{"compound": "CuTa3O8", "space_group": "Pmmn", "method": "DFT (PBE)", "me* [m_0]": 1.50}
{"compound": "HfZrPbSrO6", "space_group": "I-4, no. 82", "method": "r2SCAN meta-GGA", "remark": "doubtful", "me* [m_0]": 0.50}
{"compound": "Cu3K3As2", "space_group": "R-3m, no. 166", "system": "-1.5% biaxial strain in the (0001) plane", "method": "GLLB-SC", "me* [m_0]": 0.45}
{"compound": "TaScBa2O6", "space_group": "Pmm2, no. 25", "method": "r2SCAN meta-GGA", "remark": "doubtful", "me* [m_0]": 0.60}
{"compound": "TiZrSr2O6", "space_group": "Pmm2, no. 25", "method": "r2SCAN meta-GGA", "me* [m_0]": 1.93}
{"compound": "NaO", "space_group": "P-62m, no. 189", "method": "DFT (PBEsol)", "me* [m_0]": 0.72}
{"compound": "14H-SiC", "system": "+1% biaxial strain in the (0001) plane", "method": "DFT (PBE)", "me* [m_0]": 0.45, "expt.": "unstrained SiC (phase not stated): electron mass 0.6 m_e (mean value)"}
{"compound": "Sc2GaLaO6", "space_group": "R3, no. 146", "method": "vdW-DF-cx", "remark": "doubtful", "me* [m_0]": 2.95}
{"compound": "TaY3O7", "space_group": "Cmcm, no. 63", "system": "+1% biaxial strain in the (001) plane", "method": "DFT (PBE)", "remark": "doubtful", "me* [m_0]": 1.02}
{"compound": "Al6P3As2Sb", "space_group": "C2", "system": "+3.6% shear strain between [010] and [001]", "method": "DFT (PBEsol)", "me* [m_0]": 0.27}
{"compound": "W4S7Se", "space_group": "P3m1, no. 156", "system": "-0.5% biaxial strain in the (0001) plane", "method": "GFN1-xTB (tight binding)", "remark": "doubtful", "me* [m_0]": 0.63}
{"compound": "Zn3LuPAs2", "space_group": "P-6m2, no. 187", "system": "-0.5% uniaxial strain along [0001]", "method": "PBEsol+U", "me* [m_0]": 0.11}
{"compound": "Zn2HgS3", "space_group": "P3m1, no. 156", "system": "+1% biaxial strain in the (0001) plane, other dimensions held", "method": "r2SCAN meta-GGA", "me* [m_0]": 0.15}
{"compound": "TiHfN2F2", "space_group": "P-4m2, no. 115", "method": "revPBE", "me* [m_0]": 3.61}
{"compound": "galena (PbS)", "system": "+0.8% uniaxial strain along [001]", "method": "r2SCAN meta-GGA", "me* [m_0]": 0.17, "expt.": "unstrained PbS (halite, Fm-3m): electron mass 0.16 m_e (density-of-states)"}
{"compound": "TiO2", "space_group": "Fd-3m, no. 227", "system": "-1.2% biaxial strain in the (001) plane", "method": "PBE+U", "me* [m_0]": 1.14, "expt.": "unstrained TiO2 (anatase, I41/amd): electron mass 1 m_e (approximate)"}